Simulation summary

(010) TiZrThO6 surface [Cm], 3.9 Å slab by HISS => electron affinity χ 2.17 eV
Si2CGe [C2], (100) surface, 17.2 Å film by rMS-RPBEl => electron affinity χ 4.51 eV
(100) AuLiS2 surface [C2/m], 10.1 Å slab by SCAN => electron affinity χ 5.29 eV
CdCaCs2I6, (10-10) film, approximately 7 Å thick, with Br on the outermost I sites by HISS => electron affinity χ 2.10 eV
(010) Cd2Rb2OSe2 surface [C2/m], 8.5 Å slab by DFT (PBEsol) => electron affinity χ 3.00 eV
(100) TaNa2CsS4 surface [I-42m], 10.8 Å slab by hybrid DFT (HSE06) => electron affinity χ 3.02 eV
(10-10) SiSn surface [P-3m1], hydrogen-terminated film, 7.3 Å thick by DFT (r2SCAN) => electron affinity χ 3.57 eV
Ba2SrSb2 [P-3m1], (10-11) surface, 12.3 Å film by hybrid DFT (HSE06) => electron affinity χ 1.64 eV
CdHgAsBr [Pmma], sheet, 1 layer by SG4 => electron affinity χ 3.96 eV
(100) SnHgNa2Se4 surface [I-4], 6.7 Å slab by AM05 => electron affinity χ 3.50 eV
HgGeSe [P3m1], (11-20) surface, 7.9 Å film by WC => electron affinity χ 4.02 eV
ceria (CeO2) [Fm-3m], (111) surface, 12.5 Å film by hybrid DFT (HSE06) => electron affinity χ 3.66 eV; vs experiment: CeO2 (Fm-3m): electron affinity = 4 eV (from conduction band minimum versus vacuum)